DFT results

We ran r²SCAN+D4+SOC on the point defect S_Hg[0] in HgIn2S4 (Fd-3m) (28-atom cell, from the pure elements) and found that its formation energy E_f is 2.01 eV.

In the lab, undoped AlP (sphalerite, F-43m) shows a band gap of 2.5 eV (298 K). We ran HSE on the point defect Sb_P in zinc-blende AlP (F-43m) (1 in 27) and found that its calculated max. energy gap near EF is 2.072 eV and its calculated HOMO-LUMO gap is 2.072 eV.